Simulation summary

CaAsPN4 in Cc; r²SCAN50+SOC; theoretical smallest direct gap 7.910 eV
Pb2ZnO2Cl2 in C2/m; LDA; lowest optical phonon at the zone centre (negative if imaginary) 62.79 cm⁻¹